First-principles data

α-cristobalite SiO2(101) with a single-silanol density of 4.9 nm⁻², band of the antisymmetric C-H stretch of CH3 bonded to N (2 modes per cell) at the reacting site after the step O-HfCl3* + Me2NNH2 → O-HfCl2(NHNMe2)* + HCl (earlier: HfCl4 binds at O-H and loses Cl as HCl), in-plane cell area of 1.6 nm² by DFT (PBEsol) (remark: not checked against measurements; the product may have lower forms) → infrared intensity per cell for polarization perpendicular to the surface 1.8 km/mol